HSE gives Cl6FeH [C2/m, monoclinic] (P = 2 GPa) a calculated bandgap of 0.4 eV.